Computed values

HSE06 gives C3HF6KO4S2 (space group C2/c) a calculated band gap energy E_g of the free-standing monolayer of 6.66 eV.
r2SCAN+rVV10 gives CaI2 (space group P-3m1, no. 164) a calculated band gap energy E_g of the free-standing monolayer of 4.31 eV, a calculated lowest single-layer direct bandgap of 4.92 eV and a calculated single-layer band gap including spin-orbit interaction of 3.97 eV.
HSE06 gives BiInTeS2 (space group P21/m) a calculated band gap energy E_g of the free-standing monolayer of 1.79 eV.
r2SCAN+rVV10 gives CaS2O6 (space group R3, no. 146) a calculated band gap energy E_g of the free-standing monolayer of 6.49 eV and a calculated lowest single-layer direct bandgap of 6.73 eV.
r2SCAN+rVV10 predicts that CuPS3 (space group R-3) has a calculated band gap energy E_g of the free-standing monolayer of 0.00 eV.
r2SCAN+rVV10 gives Au(SeO3)Cl (space group P-1) a calculated band gap energy E_g of the free-standing monolayer of 1.83 eV, a calculated lowest single-layer direct bandgap of 1.86 eV and a calculated single-layer band gap including spin-orbit interaction of 1.83 eV.